HfZrGe₂O₈ [Immm, #71], under 5 GPa pressure | DFT-PBEsol | cell volume per atom 10.8 Å^3/atom
ZnCu₂Cl₄ [P4̄2m, #111] | MS-B86bl | cell volume per atom 22.7 Å^3/atom
CsAcTe2 [R-3m] | DFT-PBEsol | cell volume per atom 44.4 Å^3/atom
SnPdYLi [F4̄3m, #216] | DFT-PBEsol | cell volume per atom 18.4 Å^3/atom
HfTiMoCo [P4mm] | r²SCAN+rVV10 | cell volume per atom 15.6 Å^3/atom
W₅Mo₄ [P3̄m1, #164] | DFT-PBEsol | cell volume per atom 15.5 Å^3/atom
MgAuIn [F-43m] | MS0 | cell volume per atom 22.0 Å^3/atom
PbBi2HfO6 [R3] | MS-PBEl | cell volume per atom 16.2 Å^3/atom
Zn₂Cd₂MgS₅ [Imm2, #44], biaxially strained by +1% in the (001) plane | DFT-PBEsol | cell volume per atom 22.1 Å^3/atom
BaPdHgIn [R3m] | DFT (r2SCAN) | cell volume per atom 29.0 Å^3/atom
Cd₂SeTe [R3m, #160], [0001] axis strained uniaxially by -1% | CHGNet 0.3.0+D3(BJ) (machine-learned potential) | cell volume per atom 31.4 Å^3/atom
GeSi3C3Sn [Pm] | DFT (r2SCAN) | cell volume per atom 14.0 Å^3/atom